First-principles data

hexagonal Co3 Ni2 Pd1 (P-6m2, No. 187), biaxially strained by -1.5% in the (11-20) plane / EAM (force field) / lowest optical phonon at the zone centre (negative if imaginary) 57.11 cm⁻¹
tetragonal Mo3 Nb5 (P4/mmm, No. 123), biaxially strained by +2% in the (100) plane / DFT (LDA) / density of states within about 0.2 eV of the Fermi level 0.828 states/eV per atom
monoclinic F1 I2 K1 Sn1 (P2_1/m, No. 11), under biaxial strain of +3% in the (001) plane, other dimensions fixed / HSE06+D3(BJ) (remark: without LO-TO splitting) / highest zone-center phonon 414 cm-1
ScNi4Al (Cmmm) / HSE03 / lowest optical phonon at the zone centre (negative if imaginary) 88.84 cm⁻¹
Ta3Zr3CN2 (P3m1) / r²SCAN+SOC / formation energy -1.0 eV/atom
BaSrCd4N4 (C2/m) / rev-vdW-DF2 / formation energy -0.1 eV/atom
Ta3VNb2Ru2 (Fmmm) / hybrid DFT (HSE06) / density of states within about 0.4 eV of the Fermi level 0.449 states/eV per atom / highest zone-centre vibration of the computed cell 279.1 cm⁻¹ / energy of mixing from Ta2NbRu and V2NbRu in the P4/mmm structure 35.37 meV/atom
tetragonal Au1 Ta1 (P4/nmm, No. 129), +2.4% strain applied along the [100] axis / hybrid DFT (HSE06) (remark: without LO-TO splitting) / highest zone-center phonon 183 cm-1
rhombohedral Ca1 O3 Pd1 (R-3, No. 148) / DFT (r2SCAN) / lattice constant a 5.388 Å / lattice constant c 15.05 Å / density 5.121 g/cm³ / mean distance to the nearest neighbour 2.054 Å
tetragonal Al1 Sc2 Zr1 (P4/mmm, No. 123) / DFT (r2SCAN) / volume 22 Å³/atom
trigonal La1 O6 Pb1 Sb1 (P312, No. 149) / DD-r²SCANH / theoretical smallest direct gap 4.775 eV
monoclinic Ga2 Pb1 Te4 (C2/m, No. 12) / DFT (r2SCAN) / formation energy -0.3 eV/atom
rhombohedral Cd1 Ga4 P4 Se1 (R3m, No. 160) / DFT (LDA) (remark: doubtful: it includes the strain energy of another functional's geometry) / formation energy -0.4 eV/atom
trigonal Mg1 Mn2 P2 (P-3m1, No. 164) / PET-OMat-S (machine-learned potential) / lowest optical phonon at the zone centre (negative if imaginary) 149.9 cm⁻¹
cubic Au1 Pb1 Sc1 (F-43m, No. 216) / DFT (LDA) (remark: without LO-TO splitting) / highest zone-center phonon 185 cm-1
monoclinic Pb3 S1 Se1 Sn1 Te2 (Pm, No. 6) / DFT-PBEsol / transverse speed of sound in a polycrystal 1.716 km/s / elastic Debye temperature 183.1 K